Calculated properties

Compound	Symmetry	Case	Method	Remark	Net spin moment of the cell [μB]	Largest spin moment on one atom [μB]
RbAlS₂ (rubidium aluminum sulfide)	Ama2	neutral sulfur-on-aluminum antisite defect, 48-atom cell	r2SCAN	-	1	0.262
Mg2Zn3Se2Te3	Cm	In substituting for Zn (site 1 of 3), 1 in 9	HSE06	doubtful	0.500	0.135
LiBa2AlS4	P21/m	P substituting for S (site 1 of 3), 1 in 16	r2SCAN	-	1	0.441
ScInF₄ (scandium indium fluoride)	P1̄	titanium on the scandium site, 1 in 6	GAM	-	0.999	0.911
stannite-type Cu₂HgSiTe₄	-	molybdenum on the mercury site, 1 in 4	r2SCAN	doubtful: the moment doesn't fit the electron count, so bands are partly filled on this k-mesh	1.852	1.433
ordered K₀.₅Na₀.₅AuSe	Amm2	neutral selenium-on-gold antisite defect, 24-atom cell	mBEEF	-	1	0.211
Li₄OsH₆ (lithium osmium hydride)	R3̄c	iridium on the osmium site, 1 in 4	vdW-DF-cx	doubtful	0.136	0.025
Cu₃NbS₃Se	R3m	neutral vacant niobium site, 32-atom cell	AM05	-	1	0.106